Simulation summary

crystal & space group & case & method & result \\
\hline
Fe₉Cd₃O₁₆ & Cc, #9 & - & r2SCAN+U & calculated smallest direct gap 1.05 eV \\
CuP & P-1, #2 & treated as non-magnetic & r2SCAN+rVV10 & formation energy -0.03 eV per atom \\